HISS predicts that a near-interface H_i at the In0.5Ga0.5As(110)/Al2O3 interface (0.1 Å into the In0.5Ga0.5As from interface 2, the lower (110) face of In0.5Ga0.5As against Al2O3, bonded to 1 As at charge +1, bonded to 1 Ga at charge -1) (remark: one site in one model; a metastable level in HSE06; the same calculation in HSE06 missed its lab check) has a Fermi level position above the In0.5Ga0.5As VBM where the stable charge state changes between 0 and -1 of 0.27 eV.